At the DFT-HSE06 level, Al on Cu's site in AgCuAl2Te4 (space group I-42m) shows an ε(+2/0) − Ev of 1.07 eV and an Ec − ε(+2/0) of 0.42 eV.
According to r²SCAN+rVV10 with HSE06 band edges, As on Te's site in Cs2Te2 (space group Pbam) has an ε(+1/0) − Ev of 0.10 eV, an Ec − ε(+1/0) of 1.73 eV, an ε(0/−1) − Ev of 0.93 eV and an Ec − ε(0/−1) of 0.90 eV.
At the r²SCAN with HSE06 band edges level, interstitial H in Ge(SeO3)2 (space group Pa-3) (in the growth that favours it most) shows a formation energy (EF = Eg/2) of 0.82 eV.
According to r²SCAN with HSE06 band edges, N incorporated on the O sublattice in trigonal BiB2O4F (space group P3_2, #145) (3a site (0.15, 0.35, 0.6), most favorable growth conditions for the defect) has a defect formation energy at the valence band maximum (q = +1) of 2.38 eV, a defect formation energy at the valence band maximum (q = 0) of 2.90 eV and a defect formation energy at the valence band maximum (q = -1) of 4.94 eV.
According to DFT-r2SCAN, the (10-10) hexagonal Bi2Nb3S6 surface (space group P6_3/mcm, #193) (a half layer of NbS2 termination above BiNbS2) has a surface energy γ of 1.09 J/m2.
At the PBE0 level, O on F's site next to a vacancy of F in CaF2 (space group Fm-3m) (remark: the host may rearrange around O_F–v_F(+2)) shows an ε(+2/+1) − Ev of 2.03 eV.
At the CCSD(T) embedded in RPA+ level, H_{i} migration in Si (diamond-cubic, singly negative) shows a ΔEm for three-dimensional migration of 0.45 eV.
At the r²SCAN with HSE06 band edges level, Ni incorporated on the Zr sublattice in monoclinic ZrO2 (under the most favorable growth conditions for the defect) shows a defect formation energy at the valence band maximum (q = -4) of 16.59 eV.
According to DFT-r2SCAN, the (001) tetragonal Zr2NiPdCu2In2 surface (space group P-4m2, #115) (a half layer of PdCu termination above ZrIn) has a WF of 4.18 eV.
According to r²SCAN with HSE06 band edges, a Cu-on-Sr antisite in tetragonal SrCu2O2 (space group I4_1/amd, #141) (remark: further charges may be stable) has a ZPL (h⁺ capture at q = -3) of 2.99 eV, a structural relaxation energy after a defect of charge -3 captures a hole of 0.60 eV, an average phonon energy ⟨ħω⟩ for hole trapping at a defect of charge -3 of 28 meV, a lower bound to the Huang-Rhys S factor for hole capture at a centre in charge state -3 of 21.3, a classical activation barrier to radiationless hole capture at a centre of charge -3 of 2.36 eV and an Eem (radiative h⁺ capture, initial charge -3) of 2.38 eV.
At the DFT-r2SCAN level, In at infinite dilution in hexagonal SrCo2Al9 (space group P6/mmm, #191) (remark: it replaces Al; with a chemical potential of -0.35 eV for the replaced atom) shows an E_sol relative to the pure solute element of -0.01 eV.
At the r²SCAN with HSE06 band edges level, vanadium incorporated on the Zn sublattice in orthorhombic Y2ZnS4 (space group Pnma, #62) (remark: further charges may be stable) shows a ZPL (h⁺ capture at q = 0) of 1.98 eV, a structural relaxation energy after a defect of charge 0 captures a hole of 0.57 eV, an average phonon energy ⟨ħω⟩ for hole trapping at a defect of charge 0 of 35 meV, a lower bound to the Huang-Rhys S factor for hole capture at a centre in charge state 0 of 16.4, a classical activation barrier to radiationless hole capture at a centre of charge 0 of 0.86 eV and an Eem (radiative h⁺ capture, initial charge 0) of 1.41 eV.